DFT results

Q: What does r2SCAN give for La4Sn2Sb in I-42d?
A: The principal EFG component Vzz at the Sb site is 8.24 ×10²¹ V/m², the EFG asymmetry (Sb) is 0.00, the Sb quadrupolar coupling constant CQ (absolute value) is 108 MHz and the highest Sb NQR frequency is 32.5 MHz.

Task: estimate the r²SCAN+U result for Sr2CoO2Cl2 in I4/mmm.
Answer: principal EFG component Vzz at the Cl site 1.43 ×10²¹ V/m², EFG asymmetry (Cl) 0.00, Cl quadrupolar coupling constant CQ (absolute value) 2.82 MHz and highest Cl NQR frequency 1.41 MHz

Task: estimate the r2SCAN result for K2NiF4-type distrontium stannate in I4/mmm.
Answer: principal EFG component Vzz at the Sr site -6.17 ×10²¹ V/m², EFG asymmetry (Sr) 0.00, Sr quadrupolar coupling constant CQ (absolute value) 45.5 MHz, highest Sr NQR frequency 7.59 MHz, principal EFG component Vzz at the Sn site -6.00 ×10²¹ V/m² and EFG asymmetry (Sn) 0.00

Q: What does r²SCAN+U give for Ni2Pd3O8 in C2/m?
A: The principal EFG component Vzz at the Ni site is 3.10 ×10²¹ V/m², the EFG asymmetry (Ni) is 0.09, the Ni quadrupolar coupling constant CQ (absolute value) is 12.1 MHz and the highest Ni NQR frequency is 6.07 MHz.

Q: What does r2SCAN give for Ni4Rh4Ga in I4/mmm?
A: The principal EFG component Vzz at the Ni site is 0.46 ×10²¹ V/m², the EFG asymmetry (Ni) is 0.66, the Ni quadrupolar coupling constant CQ (absolute value) is 1.79 MHz, the highest Ni NQR frequency is 0.958 MHz, the principal EFG component Vzz at the Rh site is 0.73 ×10²¹ V/m² and the EFG asymmetry (Rh) is 0.70.

Q: What does r²SCAN+U give for Co3B7O13I in R3c?
A: The principal EFG component Vzz at the Co site is 10.1 ×10²¹ V/m², the EFG asymmetry (Co) is 0.31, the Co quadrupolar coupling constant CQ (absolute value) is 103 MHz, the highest Co NQR frequency is 21.8 MHz, the principal EFG component Vzz at the I site is 2.32 ×10²¹ V/m² and the EFG asymmetry (I) is 0.29.

Q: What does r2SCAN give for TiNbPdCu in P4mm?
A: The principal EFG component Vzz at the Ti site is 1.41 ×10²¹ V/m², the EFG asymmetry (Ti) is 0.00, the Ti quadrupolar coupling constant CQ (absolute value) is 8.39 MHz, the highest Ti NQR frequency is 1.80 MHz, the principal EFG component Vzz at the Nb site is 2.94 ×10²¹ V/m² and the EFG asymmetry (Nb) is 0.00.

Q: What does r2SCAN give for Pd3CuAl4 in R3?
A: The principal EFG component Vzz at the Pd site is -1.01 ×10²¹ V/m², the EFG asymmetry (Pd) is 0.67, the Pd quadrupolar coupling constant CQ (absolute value) is 16.1 MHz, the highest Pd NQR frequency is 4.49 MHz, the principal EFG component Vzz at the Cu site is -0.18 ×10²¹ V/m² and the EFG asymmetry (Cu) is 0.00.

Q: What does r2SCAN give for Li2Ta4O11 in R-3c?
A: The principal EFG component Vzz at the Li site is 0.075 ×10²¹ V/m², the EFG asymmetry (Li) is 0.00, the Li quadrupolar coupling constant CQ (absolute value) is 0.073 MHz and the highest Li NQR frequency is 0.036 MHz.

Task: estimate the r²SCAN+rVV10 result for C8H5NO8U in C2/c.
Answer: principal EFG component Vzz at the N site 1.60 ×10²¹ V/m², EFG asymmetry (N) 0.46, N quadrupolar coupling constant CQ (absolute value) 0.793 MHz, highest N NQR frequency 0.687 MHz, principal EFG component Vzz at the U site 92.5 ×10²¹ V/m² and EFG asymmetry (U) 0.08

Task: estimate the r2SCAN result for Ca6In2NF in Fm-3m.
Answer: principal EFG component Vzz at the F site 0.00 ×10²¹ V/m²

Task: estimate the r²SCAN+rVV10 result for Ce3ScO4Br4 in Amm2.
Answer: principal EFG component Vzz at the Sc site 7.27 ×10²¹ V/m², EFG asymmetry (Sc) 0.55, Sc quadrupolar coupling constant CQ (absolute value) 38.7 MHz and highest Sc NQR frequency 8.03 MHz